Computed values

Task: estimate the HSE06 on r²SCAN geometries result for a Zn atom (neighbours O at 1.94, 2.06 and 2.17 Å; H at 1.61 Å; nearest metal Zn at 2.89 Å; 1.61 Å from the defect) at an O vacancy holding two H (charge 0; as two H on metals; the missing O was bonded to 2 Ga and 2 Zn; nearest metals Ga at 1.8 Å, Zn at 2.1 Å, Ga at 2.7 Å, Zn at 2.7 Å and Zn at 3.6 Å) in amorphous InGaZnO4 of low density (5.24 g/cm³) (remark: such values missed their lab check; a learned potential made the glass; includes a lasting rearrangement of the glass).
Answer: ⁶⁷Zn quadrupolar coupling constant C_Q 25.9 MHz and quadrupolar asymmetry 0.78